First-principles data

GeSiS3 (P21/c, no. 14), Ga_Ge, Δμ at the growth limit of lowest defect ΔHf
functional: r2SCAN+rVV10 with HSE06 band edges
defect formation energy E^f for a mid-gap Fermi level: 1.22 eV

wurtzite gallium phosphide, Ga_i, Δμ at the growth limit of lowest defect ΔHf
functional: r2SCAN with HSE06 band edges
remark: further charges may be stable
defect formation energy E^f for a mid-gap Fermi level: 2.93 eV

Cu2CdGeTeSe3 (Cm, no. 8), V_Cu, Δμ at the growth limit of lowest defect ΔHf
functional: r2SCAN+rVV10 with HSE06 band edges
defect formation energy E^f for a mid-gap Fermi level: 0.12 eV

Cu2HgGeTe2Se2 (C2, no. 5), N_Te, Δμ at the growth limit of lowest defect ΔHf
functional: r2SCAN+rVV10 with HSE06 band edges
defect formation energy E^f for a mid-gap Fermi level: 2.92 eV

Ba3MgSb2O9 (P63/mmc), N on O's site, site 6h at 0.52 0.04 0.25, in the growth that favours it most
functional: r2SCAN with HSE06 band edges
defect formation energy E^f for a mid-gap Fermi level: 2.77 eV

tetragonal double perovskite Sr2GaSbO6, V_O, Wyckoff position 4e (0, 0, 0.25), at the chemical potential limit most favorable to the defect
functional: r2SCAN with HSE06 band edges
remark: further charges may be stable
defect formation energy E^f for a mid-gap Fermi level: -0.08 eV

zinc-blende Ge0.5Si0.5, Cu_Si, Δμ at the growth limit of lowest defect ΔHf
functional: r2SCAN with HSE06 band edges
remark: further charges may be stable
defect formation energy E^f for a mid-gap Fermi level: 1.84 eV

SnB2O3F2 (P31m, no. 157), F_i, Δμ at the growth limit of lowest defect ΔHf
functional: r2SCAN+rVV10 with HSE06 band edges
defect formation energy E^f for a mid-gap Fermi level: 1.12 eV

Cd4TeSeS2 (I-42m), Te vacancy, in the growth that favours it most
functional: r2SCAN+rVV10 with HSE06 band edges
remark: further charges may be stable
defect formation energy E^f for a mid-gap Fermi level: 1.34 eV

α-zinc metaphosphate, H_i, Δμ at the growth limit of lowest defect ΔHf
functional: r2SCAN with HSE06 band edges
defect formation energy E^f for a mid-gap Fermi level: 1.19 eV

hafnium disulfide (R-3m, no. 166), Hf_i, Δμ at the growth limit of lowest defect ΔHf
functional: r2SCAN+rVV10 with HSE06 band edges
defect formation energy E^f for a mid-gap Fermi level: -1.25 eV

Cd2ZnSe2S (Cmc21, no. 36), V_Cd, Δμ at the growth limit of lowest defect ΔHf
functional: r2SCAN+rVV10 with HSE06 band edges
remark: further charges may be stable
defect formation energy E^f for a mid-gap Fermi level: 1.67 eV

sulvanite Cu3VS4 (P-43m, no. 215), S_i, Δμ at the growth limit of lowest defect ΔHf
functional: r2SCAN with HSE06 band edges
defect formation energy E^f for a mid-gap Fermi level: 1.84 eV

ilmenite-type TiSnO3 (R-3), N on O's site, in the growth that favours it most
functional: r2SCAN+rVV10 with HSE06 band edges
defect formation energy E^f for a mid-gap Fermi level: 1.27 eV

bismuthinite (Bi2S3) (Pnma), N on S's site, site 4c at 0.21 0.25 0.31, in the growth that favours it most
functional: r2SCAN+rVV10 with HSE06 band edges
defect formation energy E^f for a mid-gap Fermi level: 2.90 eV

α-Sr3(PO4)2 (R-3m), interstitial O, in the growth that favours it most
functional: r2SCAN with HSE06 band edges
remark: further charges may be stable
defect formation energy E^f for a mid-gap Fermi level: 2.65 eV